Q: What does PBEsol give for the (001) surface of GaO (space group P41212) (13.5 Å film)?
A: The calculated band gap E$_g$ is 0.00 eV.

Q: What does TM give for Sc$_4$AsTe$_4$ (space group C2/m)?
A: The calculated band gap E$_g$ is 0.00 eV.

Q: What does HSE06 give for the (110) face of Sc$_5$Ru$_4$Rh (space group P4/mmm) (9.0 Å film)?
A: The calculated band gap E$_g$ is 0.00 eV.

Task: estimate the PBEsol result for the (101) face of Nb$_8$Ru (space group I4/mmm) (9.2 Å film).
Answer: calculated band gap E$_g$ 0.00 eV

Q: What does MS-PBEl give for BaCa$_2$Mg (space group P4/mmm)?
A: The calculated band gap E$_g$ is 0.00 eV.

Q: What does HSE06 give for a (10$\bar{1}$1) surface slab of aluminum diboride (about 10 Å thick, with Mn for the outermost Al)?
A: The calculated band gap E$_g$ is 0.00 eV.

Q: What does WC give for Sc$_3$Se$_2$S (space group Immm)?
A: The calculated band gap E$_g$ is 0.00 eV.

Task: estimate the PBEsol result for the (100) face of BeHgS$_2$ (space group Pmn2$_1$) (5.5 Å film).
Answer: calculated band gap E$_g$ 2.07 eV

Q: What does HSE06 give for Mn3Ga2Al2 (space group C2/m)?
A: The calculated band gap E$_g$ is 0.00 eV.

Q: What does PBEsol give for the (11$\bar{2}$0) face of Co$_3$PtPd (space group R3m) (6.6 Å film)?
A: The calculated band gap E$_g$ is 0.00 eV.

Q: What does HSE06 give for SrPd$_2$In (space group P6$_3$/mmc)?
A: The calculated band gap E$_g$ is 0.00 eV.

Q: What does r2SCAN+rVV10 give for a two-dimensional (2D) nanosheet of Hf$_3$Zr$_2$S$_9$Te (space group Cm) (1 layer)?
A: The calculated band gap E$_g$ is 0.41 eV.

Task: estimate the HSE06 result for the (110) face of K$_5$H$_3$F$_2$ (space group C2/m) (14.6 Å film).
Answer: calculated band gap E$_g$ 3.38 eV

Q: What does r²SCAN give for Ge$_2$SbTe$_2$Se (space group Pm)?
A: The calculated band gap E$_g$ is 0.00 eV.

Task: estimate the HSE06+D3 result for a two-dimensional (2D) nanosheet of Zr$_3$S$_5$Te (space group P31m) (1 layer).
Answer: calculated band gap E$_g$ 1.54 eV

Task: estimate the HISS+SOC result for Pb6STe5 (space group P-3m1).
Answer: calculated band gap E$_g$ 0.21 eV

Q: What does HSE06 give for Ti$_3$TaIn$_2$ (space group P4/mmm)?
A: The calculated band gap E$_g$ is 0.00 eV.

Task: estimate the r2SCAN+SOC result for Ta4Nb3 (space group R-3m).
Answer: calculated band gap E$_g$ 0.00 eV

Q: What does HISS give for the (100) face of Rb$_4$IrO$_4$ (space group I4/m) (4.1 Å film) (remark: not the ground state)?
A: The calculated band gap E$_g$ is 1.72 eV.

Q: What does r²SCAN give for Zr$_2$TiZn$_3$ (space group P4/mmm)?
A: The calculated band gap E$_g$ is 0.00 eV.

Task: estimate the PBEsol result for Ba$_4$P$_2$O (space group Cmce).
Answer: calculated band gap E$_g$ 0.91 eV

Q: What does r²SCAN give for TaRu (space group P4/mmm)?
A: The calculated band gap E$_g$ is 0.00 eV.

Task: estimate the PBEsol result for the (110) face of inverse Heusler Fe$_2$CoSi (3.9 Å film).
Answer: calculated band gap E$_g$ 0.00 eV

Q: What does HSEsol+SOC give for the (100) face of Ca$_2$Ag (space group I4/mcm) (14.8 Å film)?
A: The calculated band gap E$_g$ is 0.00 eV.